{"compound": "wurtzite GaN", "space_group": "P63mc", "system": "Li on Ga's site next to Zn on Ga's site, charge -1, spin 1, about Cs symmetry, nucleus: Ga with 4 N at 1.92 to 1.96 Å, 4.78 Å from the atom with the most spin, mean of 2 alike", "method": "DD-PBE0 on HSE06 geometries", "remark": "the isotropic part lacks core polarization", "isotropic hyperfine parameter a(⁶⁹Ga) [MHz]": -48.3, "dipolar hyperfine coupling T(⁶⁹Ga) (A∥ = A_iso + 2T) [MHz]": -0.60}